Compound; Case; Functional; Remark; Initial-state chemical shift of the O 1s binding energy from its mean in the defect-free film [eV]; Initial-state ΔBE(O 1s) vs. the same atom without the defect [eV]
amorphous InGaZnO4 of low density (5.24 g/cm³); "O atom (bonded to 1 In, 1 Ga and 1 Zn; 3.00 Å from the defect) at interstitial H (charge +1; as a hydroxyl; nearest metals Zn at 2.4 Å, In at 2.6 Å, Zn at 2.6 Å, Zn at 2.8 Å and In at 2.9 Å)"; r2SCAN; "not checked against measurements; a learned potential made the glass; without the cell's charged background, about 0.2 eV higher per unit of positive charge; with the core hole its sign may differ"; 0.32; 0.28
amorphous In-Ga-Zn oxide (In:Ga:Zn = 1:4:1); "O atom (bonded to 1 In and 3 Ga; to 1 In and 2 Ga without the defect; 2.75 Å from the defect) at interstitial H (charge -1; as a hydroxyl; nearest metals Ga at 2.4 Å, Ga at 2.4 Å, Ga at 2.5 Å, In at 2.7 Å and In at 2.9 Å)"; r2SCAN; "not checked against measurements; a learned potential made the glass; metals trap two of the electrons, and in HSE06 such forms are almost never as stable as charge +1; includes a lasting rearrangement of the glass; without the cell's charged background, about 0.2 eV higher per unit of positive charge; with the core hole its sign may differ"; -0.14; 0.34